Computed values

PBEsol gives half-Heusler titanium cobalt antimonide (+2.4% uniaxial strain along [110], other dimensions held) a lowest q = 0 optical phonon frequency ν$_{opt}$ (minus sign if imaginary) of 223.6 cm^-1, a direction-averaged optical dielectric constant of 20.20 and an orientationally averaged refractive index in the long-wavelength limit of 4.495. PBEsol+SOC gives half-Heusler MgCuBi in F-43m a lowest q = 0 optical phonon frequency ν$_{opt}$ (minus sign if imaginary) of 140.6 cm^-1. PBE predicts that a 2D slab of Pb$_{2}$SSe (+1% uniaxial strain in its plane, at right angles to a shortest lattice vector) has a lowest q = 0 optical phonon frequency ν$_{opt}$ (minus sign if imaginary) of 34.73 cm^-1. GFN1-xTB (tight binding) gives indium nitride (+1% biaxial strain in the (11-20) plane) a lowest q = 0 optical phonon frequency ν$_{opt}$ (minus sign if imaginary) of 68.55 cm^-1. PBE+D3(BJ) gives InGaSSe in P$\bar{6}$m2 (at 2 GPa) a lowest q = 0 optical phonon frequency ν$_{opt}$ (minus sign if imaginary) of 26.87 cm^-1. SevenNet-l3i5 (machine-learned potential) gives VFeSb in F$\bar{4}$3m a lowest q = 0 optical phonon frequency ν$_{opt}$ (minus sign if imaginary) of 195.5 cm^-1. PET-OMat-S+D3(BJ) (machine-learned potential) predicts that a 2D slab of hafnium diselenide has a lowest q = 0 optical phonon frequency ν$_{opt}$ (minus sign if imaginary) of 81.07 cm^-1. MACE-MPA-0+D3(BJ) (machine-learned potential) predicts that a 2D slab of molybdenum diselenide (-1% biaxial strain in its plane) has a lowest q = 0 optical phonon frequency ν$_{opt}$ (minus sign if imaginary) of 156.7 cm^-1.